{"formula": "SnGe2", "sg": "P6222", "xc": "DFT-PBEsol", "ΔEf [eV per atom]": 0.21}
{"formula": "Hf5TaAg2", "sg": "P-4m2", "xc": "DFT-PBEsol", "calculated bandgap [eV]": 0.00}
{"formula": "trigonal Hf2CoCu3Al2", "sg": "P3m1", "xc": "MS-PBEl", "electronic density of states near the Fermi level (within about 0.2 eV) [states/eV per atom]": 0.518}
{"formula": "monoclinic La7YO12", "sg": "Pm", "case": "pressure: 3 GPa", "xc": "PBE0-1/3", "calculated minimum direct band gap [eV]": 5.480, "median energy of optical transitions [eV]": 11.49}
{"formula": "orthorhombic PbBF5", "sg": "Pmn21", "case": "keeping the BaBF5 lattice", "xc": "HSE12", "calculated minimum direct band gap [eV]": 7.563, "median energy of optical transitions [eV]": 11.80}
{"formula": "tetragonal CsRbK2Ca4P4", "sg": "I4mm", "xc": "SCAN0", "calculated minimum direct band gap [eV]": 3.427}
{"formula": "cubic TiV2Cr", "sg": "Fm-3m", "xc": "DFT-r2SCAN", "ρ_calc [g/cc]": 6.233, "mean nearest-neighbour (NN) spacing [angstrom]": 2.594, "cell length a [angstrom]": 5.991, "⟨dNN⟩ (Cr site, 8-fold coordination) [angstrom]": 2.594}
{"formula": "orthorhombic-I ZrO2", "sg": "Pbca", "case": "+3% shear strain between [010] and [001]", "xc": "DFT-r2SCAN", "hole eff. mass (directional harmonic avg.) [m0]": 2.196, "energy relative to the unstrained structure [meV per atom]": 4.062, "shear stress component [GPa]": 3.812}
{"formula": "orthorhombic Fe11Si", "sg": "Cmmm", "xc": "TM", "remark": "doubtful: it includes the strain energy of another functional's geometry", "ΔEf [eV per atom]": -0.11}
{"formula": "trigonal magnesium sulphide", "sg": "P3m1", "expt.": "MgS (Fm-3m): formation enthalpy = -346 kJ/mol (298.15 K)", "xc": "vdW-DF-cx", "remark": "doubtful: it includes the strain energy of another functional's geometry", "ΔEf [eV per atom]": -1.54}
{"formula": "tetragonal Al4Bi2SeS", "sg": "I-4m2", "xc": "DFT-HSE06", "mean atomic volume [Å³/atom]": 22.1}
{"formula": "beta-zirconium monosilicide", "case": "uniaxial strain ε = -3% along [001]", "xc": "DFT-PBEsol", "electronic density of states near the Fermi level (within about 0.2 eV) [states/eV per atom]": 0.259, "average band velocity magnitude at EF [10⁵ m/s]": 5.089, "energy relative to the unstrained structure [meV per atom]": 9.830, "uniaxial tensile stress (negative in compression) [GPa]": -6.236}
{"formula": "hexagonal nickel disulfide", "sg": "P63mc", "case": "uniaxial strain ε = -3.6% along [11-20]", "expt.": "unstrained NiS2 (pyrite, Pa-3): band gap = 0.3 eV", "xc": "HSE06+D3(BJ)", "calculated bandgap [eV]": 0.00}
{"formula": "monoclinic MoPt2Se5Te", "sg": "Cm", "xc": "r2SCANh", "calculated minimum direct band gap [eV]": 0.522}
{"formula": "tetragonal SrNiGa6", "sg": "P4/mmm", "xc": "optPBE-vdW", "electronic density of states near the Fermi level (within about 0.2 eV) [states/eV per atom]": 0.318}
{"formula": "tetragonal NiCu4S5", "sg": "I-4", "xc": "MACE-MPA-0 (machine-learned potential)", "mean atomic volume [Å³/atom]": 17.7}
{"formula": "hexagonal V2Rh2GaAl", "sg": "P-6m2", "xc": "MACE-MPA-0 (machine-learned potential)", "remark": "without LO-TO splitting", "ω_max(Γ) [cm⁻¹]": 304}
{"formula": "orthorhombic Zr2PtNiSi4", "sg": "Cmc21", "xc": "DFT-PBEsol", "mean atomic volume [Å³/atom]": 15.5}
{"formula": "orthorhombic InRuGa", "sg": "Cmcm", "xc": "DFT-PBEsol", "mean atomic volume [Å³/atom]": 16.1}
{"formula": "orthorhombic FeCo10Ni", "sg": "Pmm2", "xc": "DFT-PBEsol", "cell length a [angstrom]": 2.458, "b lattice parameter [angstrom]": 11.98, "unit cell dimension c [angstrom]": 4.256, "ρ_calc [g/cc]": 9.324, "mean nearest-neighbour (NN) spacing [angstrom]": 2.434, "minimum distance from Co to its nearest neighbors [angstrom]": 2.424}
{"formula": "cubic Mg6TiO8", "sg": "Fm-3m", "xc": "PET-OMAD-S (machine-learned potential)", "remark": "without LO-TO splitting", "ω_max(Γ) [cm⁻¹]": 643}
{"formula": "tetragonal Mn2Co4SiGe", "sg": "P4/mmm", "xc": "DFT-HSE06", "incompressibility [GPa]": 174}
{"formula": "tetragonal carbon ditelluride", "sg": "P42/mnm", "xc": "GLLB-SC", "hole eff. mass (directional harmonic avg.) [m0]": 0.720}
{"formula": "YSF", "sg": "P63/mmc", "xc": "DFT-PBEsol", "ΔEf [eV per atom]": -3.01}
{"formula": "orthorhombic Mo3RuIrPt", "sg": "Amm2", "case": "pressure: 12 GPa", "xc": "DFT-r2SCAN", "mean atomic volume [Å³/atom]": 14.3}
{"formula": "monoclinic ZrNbCu2Sn4", "sg": "Cm", "case": "pressure: 16 GPa", "xc": "DFT-r2SCAN", "mean atomic volume [Å³/atom]": 17.3}
{"formula": "tetragonal Pd2NiPtGe2", "sg": "P-4m2", "xc": "DFT-PBEsol", "ΔEf [eV per atom]": -0.50}
{"formula": "cubic calcium metasilicate perovskite", "sg": "Pm-3m", "case": "uniaxial strain ε = -3% along [001]", "xc": "TASK", "electron effective mass [m0]": 0.66}
{"formula": "CsY2Br7", "sg": "Cmmm", "xc": "DFT-HSE06", "ρ_calc [g/cc]": 3.958, "mean nearest-neighbour (NN) spacing [angstrom]": 2.953, "cell length a [angstrom]": 8.951, "b lattice parameter [angstrom]": 14.57, "unit cell dimension c [angstrom]": 5.599, "d_avg (Br site to first-shell neighbours) [angstrom]": 3.114}
{"formula": "cubic Mg6SnO8", "sg": "Fm-3m", "case": "(001) biaxial strain, ε = +1.5%", "xc": "LAK", "calculated bandgap [eV]": 4.76}
{"formula": "Ca2Si3O8", "sg": "C2/m", "case": "-0.5% biaxial strain in the (001) plane", "xc": "DFT-r2SCAN", "mean atomic volume [Å³/atom]": 10.4}
{"formula": "orthorhombic Pt3Cu5", "sg": "Cmmm", "xc": "HISS", "calculated bandgap [eV]": 0.00}